Computed values

| compound | case | functional | remark | log10 of the rate constant (s⁻¹) from the adsorbed state at 25 °C | log10 of the rate constant (s⁻¹) from the adsorbed state at 250 °C | log10 of the rate constant (s⁻¹) from the adsorbed state at 600 °C |
|---|---|---|---|---|---|---|
| OH-covered amorphous SiO2 (4.1 nm⁻²) | etch step (*O)2SiF2 + HF(g) → (*O)SiF3 + *OH (HF breaking the Si-O back bond), initial bond lengths at one Si site: Si–F 1.58 and 1.58 Å, Si–O 1.59 and 1.61 Å, cell area 1.45 nm² | transition-state theory on rev-vdW-DF2//r2SCAN+rVV10 | r2SCAN+rVV10 missed its lab check on barriers; one patch of a glass that a learned potential made; one site of one small amorphous model; the surface is metastable, as it has a lower form | -4.1 | 2.9 | 6.7 |